Computed values

crystal & space group & case & theory & remark & result \\
\hline
initially bare cubic TaN(100), after replacing 7.8 N per nm² by O & - & removal of one surface atom as Ta(g), surface area of 0.77 nm² per cell & RPBE//r2SCAN+rVV10 & not checked against measurements; a rebuilt layer, which a real surface needn't reach; an upper bound; the starting surface has a lower form & energy cost of removal at the easiest site found, with any ligands abstracted from the surface 10.69 eV \\
single extra Cu atom in B- and P-containing silicate glass (BPSG) with 3 B and 2 P per 14 Si & - & charge: +1, configurational average over supercells & r²SCAN & not checked against measurements; the glass is a bond-switching model; a lower path may be missing & barrier to diffuse 10 Å from its lowest-energy site 1.72 eV \\
gas-phase dissociative electron attachment e⁻ + RhMeF → RhMe + F⁻ & - & - & r2SCAN-D4//ωB97X-D3(BJ) & not checked against measurements; a ground state's spin is unsure & thermodynamic threshold energy at 0 K 0.70 eV \\
TiAl (titanium aluminide) & #123 & O bound to the Ti vacancy & RPBE on rescaled r2SCAN geometries & not checked against measurements; run without spin, though r2SCAN would give the crystal moments & base-10 logarithm of the number of vacancies per host atom needed to bind half of the oxygen atoms at 100 °C -7.0; base-10 logarithm of the number of vacancies per host atom needed to bind half of the oxygen atoms at 400 °C -4.3; base-10 logarithm of the number of vacancies per host atom needed to bind half of the oxygen atoms at 800 °C -3.0 \\
titanium-doped tetragonal-phase ZrO$_2$ (P42/nmc), doping level 12.5% of cation sites & - & epitaxial constraint: polar phase (111), biaxial strain 0%, orientation of lowest energy for this phase, 1 SQS, Zr$_{28}$Ti$_4$O$_{64}$ & LDA & not checked against measurements & average high-frequency dielectric constant ε$_∞$ 5.73 \\
Pd$_3$In & #221 & orientation-averaged, single crystal, diffuse surface scattering (p = 0) & r2SCAN + a Boltzmann size-effect model & not checked against measurements; its bulk resistivity comes from a calculation that missed its lab check & ρ$_{film}$ (5 nm, 295 K) 20.4 μΩ·cm; ρ$_{film}$ (10 nm, 295 K) 15.5 μΩ·cm; ρ$_{film}$ (20 nm, 295 K) 12.7 μΩ·cm; ρ$_{film}$ (50 nm, 295 K) 11.0 μΩ·cm \\
R-type (parallel) bilayer GaS with the stacking sequence AbbA BccB & - & planes listed from the bottom, A/B/C for anions, vertical displacement field given as D/ε0, positive values point upward, coordinates frozen, lower vacuum potential subtracted from upper, not counting the external field's own drop & HSE06 on r2SCAN+rVV10 geometries & not checked against measurements & electrostatic potential step at D/ε$_0$ = -2 V/nm -2464.7 mV; electrostatic potential step at D/ε$_0$ = 0 V/nm -7.0 mV; electrostatic potential step at D/ε$_0$ = 2 V/nm 2450.6 mV \\
(110) surface of molybdenum carrying 5.4 Cl per nm² on the terrace & - & etch step *MoCl2 + *Cl → MoCl3(g) (the Mo is an adatom, and takes Cl from the terrace), surface area of 1.12 nm² per cell & rev-vdW-DF2//r2SCAN+rVV10 & not checked against measurements; a structure isn't fully relaxed; the open-shell product is less sure & ΔE$_{des}$ of the gaseous product 4.49 eV \\
wurtzite cadmium selenide & - & La dopant on a Cd site, chemical potentials referenced to the elemental phases & r2SCAN+rVV10 with HSE06 band edges & not checked against measurements & formation energy ΔE$_f$ with the Fermi level at the center of the bandgap -3.06 eV; ground-state defect charge for E$_F$ − E$_V$ = E$_g$/2 1 e \\
Si$_{22}$C$_{22}$O$_{33}$H$_{66}$ supercell representing low-k OSG (SiCOH) with one terminal methyl per Si & - & reaction Si-CH3 + H2O → Si-OH + CH4 of one molecule with one Si-CH3 bond, lowest of all such bonds tested & r2SCAN+rVV10 & barely checked against measurements; the glass is a bond-switching model; probably about 0.2 eV too low, to judge by coupled cluster on molecules & energy of the transition state with respect to the separated reactants (free molecule and glass) 1.48 eV \\
decomposition of chemisorbed or physisorbed CH$_2$CHCH$_2$ to surface-bound CH$_2$CHCH and H on Al/Ir-terminated IrAl(110) & - & - & rev-vdW-DF2 & not checked against measurements & energy change of the surface reaction, each species adsorbed on its own 0.25 eV \\
β-Si3N4 & P63/m & H on N's site, on the 2c site with 3 Si neighbours at a mean 1.73 Å & DD-RSH-CAM & - & ε(2+/0) − E$_v$ 2.75 eV; E$_c$ − ε(2+/0) 4.13 eV; ε(0/2-) − E$_v$ 5.13 eV; E$_c$ − ε(0/2-) 1.75 eV \\